First-principles data

Calculations on the adsorbed product of the step O-Y(C5H5)2* + O3 → O-Y(C5H5)(C5H5O3)* (earlier: YCp3 binds at O-H and loses Cp as CpH) on α-cristobalite SiO2(101) with 4.9 single silanols per nm² (coverage 0.61 per nm²) with r²SCAN on r²SCAN+rVV10 geometries (remark: the product may have lower forms) yield an adsorbate-induced VL shift vs. the surface before adsorption of -0.09 eV.